gamma-TeO2 (P2_12_12_1, No. 19), biaxially strained by +1% in the (100) plane by SevenNet-l3i5 (machine-learned potential) → ΔE vs. the undeformed cell 0.481 meV/atom, mean in-plane stress σ_∥ (positive = tensile) 0.443 GPa
VTaAs2Br2, sheet, under an in-plane biaxial strain of -1% by PET-OMat-S (machine-learned potential) → ΔE vs. the undeformed cell 1.396 meV/atom, mean normal membrane stress (tension positive) -0.632 N/m
InAlPSb (Pmm2, No. 25), [010], [100] shear strain component = +4.5% by LAK → ΔE vs. the undeformed cell 3.992 meV/atom, τ_shear 1.036 GPa
K2TaNbO6 (Fm-3m, No. 225), biaxially strained by -0.8% in the (001) plane by PET-OMat-S (machine-learned potential) → ΔE vs. the undeformed cell 2.335 meV/atom, mean in-plane stress σ_∥ (positive = tensile) -3.609 GPa
C5Si7 (P3m1), +5.4% shear strain between [1-100] and [0001] by Tersoff (force field) → ΔE vs. the undeformed cell -86.05 meV/atom, τ_shear 6.050 GPa
SnSi4C5 (P3m1, No. 156), +1.5% biaxial (0001) strain at constant perpendicular cell length by SevenNet-l3i5 (machine-learned potential) → ΔE vs. the undeformed cell 8.181 meV/atom, mean in-plane stress σ_∥ (positive = tensile) 7.301 GPa
MgCd2PAs (P3m1, No. 156), +3.6% axial strain along [11-20] at fixed cross-section by DFT-PBEsol → ΔE vs. the undeformed cell 7.634 meV/atom, σ_uniaxial (tensile > 0) 3.290 GPa
Mg3ZnO4 (R-3m), -2.25% biaxial strain in the (10-10) plane, other dimensions held by optB88-vdW → ΔE vs. the undeformed cell 12.04 meV/atom, mean in-plane stress σ_∥ (positive = tensile) -9.542 GPa
Tl2InGaSe4 (I-42m, No. 121), +1.5% [001] uniaxial strain by DFT-PBE → ΔE vs. the undeformed cell 1.292 meV/atom, σ_uniaxial (tensile > 0) 0.990 GPa
vacancy-ordered double perovskite Cs2TeI6, [110], [001] shear strain component = +3.6% by DFT-PBEsol → ΔE vs. the undeformed cell 1.349 meV/atom, τ_shear 0.278 GPa
HgZnAl6 (P4/mmm, No. 123), +2.4% biaxial (110) strain at constant perpendicular cell length by DFT-PBEsol (remark: doubtful) → ΔE vs. the undeformed cell 10.15 meV/atom
ScSb3Se4Te2 (R3m, No. 160), biaxially strained by -1% in the (0001) plane by DFT (LDA) → ΔE vs. the undeformed cell 1.646 meV/atom, mean in-plane stress σ_∥ (positive = tensile) -0.997 GPa
TiNbO4 (Pmma), -0.75% uniaxial strain along [010] by MACE-MPA-0 (machine-learned potential) → ΔE vs. the undeformed cell 0.145 meV/atom, σ_uniaxial (tensile > 0) -0.319 GPa
GeTiO4 (P-42_1m, No. 113), biaxially strained by -1.6% in the (001) plane by PET-OMAD-S (machine-learned potential) → ΔE vs. the undeformed cell 5.451 meV/atom, mean in-plane stress σ_∥ (positive = tensile) -5.684 GPa
ilmenite-type ZnSiO3 (R-3), +1.5% uniaxial strain along [1-100] by MACE-MPA-0 (machine-learned potential) → ΔE vs. the undeformed cell 1.675 meV/atom, σ_uniaxial (tensile > 0) 3.761 GPa
LaY2ScO6 (R3), +1% uniaxial strain along [11-20] by DFT (LDA) → ΔE vs. the undeformed cell 0.873 meV/atom, σ_uniaxial (tensile > 0) 2.068 GPa
AgCuAu2Sn2 (Immm, No. 71), -1.5% [001] uniaxial strain by PET-OMat-S (machine-learned potential) → ΔE vs. the undeformed cell 1.019 meV/atom, σ_uniaxial (tensile > 0) -1.116 GPa
CoNiSi4 (P4/mmm, No. 123), -2.25% axial strain along [100] at fixed cross-section by MACE-MPA-0 (machine-learned potential) → ΔE vs. the undeformed cell 6.556 meV/atom, σ_uniaxial (tensile > 0) -7.279 GPa
In2Ga3As5 (Imm2), -1.6% biaxial strain in the (001) plane by DFT-PBE → ΔE vs. the undeformed cell 3.947 meV/atom, mean in-plane stress σ_∥ (positive = tensile) -1.492 GPa
Ga4Te2SeS, sheet, under an in-plane biaxial strain of -1.2% by DFT (LDA) → ΔE vs. the undeformed cell 2.998 meV/atom, mean normal membrane stress (tension positive) -1.158 N/m
SnGe (F-43m, No. 216), +1% [111] uniaxial strain by GFN1-xTB (tight binding) → ΔE vs. the undeformed cell 0.597 meV/atom, σ_uniaxial (tensile > 0) 0.697 GPa
hexagonal-diamond Ge (P6_3/mmc, No. 194), +0.8% [11-20] uniaxial strain by PET-OMat-S (machine-learned potential) → ΔE vs. the undeformed cell 0.420 meV/atom, σ_uniaxial (tensile > 0) 0.736 GPa
CaCoO2 (P4/mmm, No. 123), +2% [100] uniaxial strain by PET-OMat-S (machine-learned potential) → ΔE vs. the undeformed cell 1.551 meV/atom, σ_uniaxial (tensile > 0) 2.062 GPa
In2Ga5As7 (R3m, No. 160), biaxially strained by -1% in the (0001) plane by GFN1-xTB (tight binding) → ΔE vs. the undeformed cell 1.692 meV/atom, mean in-plane stress σ_∥ (positive = tensile) -1.128 GPa
Cs2ZnBr4 (Pnma, No. 62), +0.5% [010] uniaxial strain by PET-MAD-S 1.6 (machine-learned potential) → ΔE vs. the undeformed cell 0.060 meV/atom, σ_uniaxial (tensile > 0) 0.093 GPa
Co2Pd (P-3m1, No. 164), +0.75% [0001] uniaxial strain by PET-OMat-S (machine-learned potential) → ΔE vs. the undeformed cell 0.650 meV/atom, σ_uniaxial (tensile > 0) 2.181 GPa
Ba4PbTi5O15 (P4/mmm, No. 123), -1.5% axial strain along [110] at fixed cross-section by DFT-r2SCAN → ΔE vs. the undeformed cell 3.429 meV/atom, σ_uniaxial (tensile > 0) -5.399 GPa
MnCoPt (I4mm, No. 107), +1.5% biaxial (100) strain at constant perpendicular cell length by SevenNet-0 (machine-learned potential) → ΔE vs. the undeformed cell 7.425 meV/atom, mean in-plane stress σ_∥ (positive = tensile) 5.805 GPa
HfTi4Se10 (P-3m1), -0.8% biaxial strain in the (0001) plane by PBE+D3(BJ) → ΔE vs. the undeformed cell 1.515 meV/atom, mean in-plane stress σ_∥ (positive = tensile) -1.095 GPa
GaSbSeTe2 (Imm2, No. 44), +1.5% [001] uniaxial strain by DFT-PBEsol → ΔE vs. the undeformed cell 1.048 meV/atom, σ_uniaxial (tensile > 0) 0.924 GPa
Y2ScIn3N6 (C2, No. 5), +1.6% [001] uniaxial strain by PET-MAD-S 1.6 (machine-learned potential) → ΔE vs. the undeformed cell 2.754 meV/atom, σ_uniaxial (tensile > 0) 4.111 GPa
calcite-type FeBO3 (R-3c, No. 167), +0.8% [0001] uniaxial strain by MACE-MPA-0 (machine-learned potential) (remark: not the ground state) → ΔE vs. the undeformed cell 0.343 meV/atom, σ_uniaxial (tensile > 0) 1.462 GPa